* Si, Au-C pair (AuSi–CSi), charge -1, spin 1, about C3v symmetry, nucleus: Si with 4 Si at 2.35 to 2.38 Å, 5.51 Å from the atom with the most spin, mean of 3 alike: DD-PBE0 on HSE06 geometries (remark: the isotropic part lacks core polarization) ²⁹Si Fermi contact term -5.18 MHz, axial spin-dipolar term b of the ²⁹Si A-tensor (A∥ = a_iso + 2b) -0.50 MHz